{"formula": "corundum (alumina)", "case": "aluminum vacancy (V_Al), charge +3, spin 2, about C1 symmetry, nucleus: Al with 6 O at 1.82 to 1.94 Å, 1.9 Å from the atom with the most spin", "xc": "r²SCAN on HSE06 geometries", "remark": "a lower, rearranged state exists; the state is in doubt; the ground state is unsure", "quadrupole coupling eQVzz/h of ²⁷Al [MHz]": -2.90, "net spin on the atom (in its Voronoi cell) [electrons]": -0.010}